crystal  symmetry  system  method  mean electron effective mass [electron masses]
WMoSe2Te2  P3m1  at p = 1.5 GPa  PBE+D3(BJ)  0.43